DFT results

compound & case & theory & remark & isotropic hyperfine parameter a for ¹¹B [MHz] & A$_{dip}$(¹¹B) (A∥ = A$_{iso}$ + 2A_dip) [MHz] \\
\hline
cubic BN & B$_\text{N}$ defect, charge +3, spin 1/2, about C1 symmetry, nucleus: B with 4 N at 1.54 to 1.55 Å, 3.53 Å from the atom with the most spin & r2SCAN on HSE06 geometries & this charge is never the stable one; in a test radical the isotropic part was over 25% off the all-electron value & 19.0 & 4.23 \\